Simulation summary

Within r²SCAN, Cs2H2Pd [I4/mmm, no. 139] is found to have an arithmetic mean of the Voigt and Reuss shear moduli of 4.82 GPa, a VRH Young's modulus of 12.97 GPa, a c11 of 25.23 GPa, a c12 of 12.01 GPa, a c13 of 5.04 GPa and a c33 of 31.27 GPa.
Within PET-MAD-S 1.6 (machine-learned potential), Bi_Se (site 2 of 2) in InSbSe [Cm, no. 8] (1 out of 12) (remark: doubtful: it includes the strain energy of another functional's geometry) is found to have an energy of substitution of 1.85 eV.
The (101) face of O2Sb3Sr6 [I4/mmm, no. 139] (14.6 Å thick) was studied in HISS (remark: doubtful: it includes the strain energy of another functional's geometry), where its surface energy per unit area equals 0.54 J/m^2.
O4STe [Ima2, no. 46] was studied in r²SCAN, where its me* equals 0.64 m₀.
As_Ge in Ge2Mg6Sr [P4/mmm, no. 123] (1 out of 8) was studied in MS-B86bl, where its density of states N(E) averaged over approximately EF ± 0.4 eV equals 0.332 states/eV per atom.
Ge substituting for Nb in L12 NbRu3 [Pm-3m] (25% Ge) was studied in PBEsol, where its density of states N(E) averaged over approximately EF ± 0.4 eV equals 1.105 states/eV per atom.
Within PBEsol, P_As (next to 3 Hf and 3 Y) in As8Hf3Y5 [R-3m, no. 166] (1 out of 16) is found to have a density of states N(E) averaged over approximately EF ± 0.4 eV of 0.310 states/eV per atom.
Within HSE06, the (001) face of Ir2MgO6 [P4_2/mnm, no. 136] (18.5 Å thick) is found to have a work function φ of 6.39 eV.
Within HISS, Ir3Ti4 [P-1, no. 2] is found to have a calculated energy band gap of 0.00 eV.
Ge5Si4C [R3m] was studied in PET-OMat-S (machine-learned potential) (remark: without LO-TO splitting), where its highest phonon wavenumber at q = 0 (without LO–TO splitting) equals 607 cm⁻¹.
The (11-20) face of AuBa2N [R-3m, no. 166] (14.0 Å thick) was studied in PBEsol, where its surface energy per unit area equals 0.50 J/m^2.
A (111) film of EuPd3 (~7 Å thick, outermost Eu replaced by Sc) was studied in PBEsol, where its density of states N(E) averaged over approximately EF ± 0.2 eV equals 1.344 states/eV per atom, its spin polarisation of the electronic states near the Fermi level equals 60.03 % and its maximum spin magnetic moment on a single atom equals 6.381 Bohr magnetons.
Within HSE06, a (001) film of Ag4Au (film thickness ~10 Å, {100}-oriented with respect to the parent cubic axes, Pd in place of the outermost Ag) is found to have a density of states N(E) averaged over approximately EF ± 0.2 eV of 0.298 states/eV per atom.
Ag3In6Sr2 [P-62m, no. 189] was studied in SOGGA, where its density of states N(E) averaged over approximately EF ± 0.4 eV equals 0.412 states/eV per atom.
The (010) surface of Al2SSe2 [Imm2] (11.3 Å film) was studied in SCAN, where its ionisation energy equals 6.57 eV.
The (100) surface of MgLaZn2In [I-4m2] (8.8 Å film) was studied in PET-MAD-S 1.6 (machine-learned potential), where its surface energy per unit area equals 1.11 J/m^2.
Mg4GaHg11Te16 [I-42m] was studied in HSE06, where its calculated largest energy gap near the Fermi level equals 0.629 eV and its calculated HOMO-LUMO energy gap ΔEHL equals 0.000 eV.
Within HSE06, ScHfRuCo [P4mm] (remark: doubtful) is found to have a magnetic moment of 0.08 μB per atom.
Within PBEsol, Hf6CN2 [P-31m] (remark: without LO-TO splitting) is found to have a highest phonon wavenumber at q = 0 (without LO–TO splitting) of 606 cm⁻¹.
Within vdW-DF-cx, Nb2TiZn6 [P6/mmm, no. 191] is found to have a density of states N(E) averaged over approximately EF ± 0.4 eV of 0.623 states/eV per atom.
Vac_Ga[0] in AgAl5Ga2 [C2/m, no. 12] (32-site supercell, all Δμ = 0 relative to the elemental phases) was studied in HSE06 (remark: doubtful: it includes the strain energy of another functional's geometry), where its E_form equals 0.46 eV.
Vac_Cu[0] in BCuIr [Fdd2, no. 43] (24-site supercell, all Δμ = 0 relative to the elemental phases) was studied in optB88-vdW (remark: doubtful: it includes the strain energy of another functional's geometry), where its E_form equals 0.62 eV.
Within PET-OMat-S (machine-learned potential), the (110) face of MnNbRuTi [P4mm, no. 99] (10.7 Å thick) is found to have a surface energy per unit area of 2.46 J/m^2.
AgAu3Rh2Zn6 [I4mm, no. 107] was studied in r²SCAN, where its density of states N(E) averaged over approximately EF ± 0.4 eV equals 0.248 states/eV per atom, its arithmetic mean of the Voigt and Reuss shear moduli equals 40.27 GPa, its VRH Young's modulus equals 110.2 GPa, its alloy formation enthalpy from the P4/mmm parent compounds RhAu2Zn3 and RhAg2Zn3 equals -8.772 meV per atom, its νH equals 0.369 and its longitudinal sound velocity vl (polycrystalline) equals 3.998 km s⁻¹.
The (110) face of CoCu5Ni4 [C2/m, no. 12] (10.1 Å thick) was studied in PBEsol, where its magnetic moment equals 0.35 μB per atom.
The (11-20) face of BeTe2Zn [P3m1, no. 156] (8.2 Å thick) was studied in HSE12s, where its calculated energy band gap equals 2.95 eV.
Ti_Nb (site 3 of 5) in ordered NbAs0.5P0.5 [C2, no. 5] (1 out of 16) was studied in vdW-DF (remark: doubtful: it includes the strain energy of another functional's geometry), where its energy of substitution equals -0.13 eV.
Within LDA, the (100) face of GeLaRu [P4/nmm, no. 129] (12.9 Å thick) is found to have a density of states N(E) averaged over approximately EF ± 0.2 eV of 0.770 states/eV per atom.
AgAu3Bi4Sr4 [P-43m, no. 215] was studied in r²SCAN, where its θD from the mean sound velocity equals 154.6 K.
Within HSE06, Cd_Ga (site 7 of 7) in As3Ga7P2Sb2 [P1, no. 1] (1 out of 14) (remark: doubtful: it includes the strain energy of another functional's geometry) is found to have an energy of substitution of 0.96 eV.
Within r²SCAN, Mg3Pd2RhY3 [P-62m, no. 189] is found to have an enthalpy of formation of -0.68 eV/atom.
Within r²SCAN, CuAsSe2 [Pna21] is found to have a cell length a of 7.554 Å, a b-axis lattice constant of 8.050 Å, a c lattice constant of 6.253 Å, a ρ of 5.178 g cm⁻³, a mean NN distance of 2.373 Å and a minimum interatomic distance of 2.364 Å.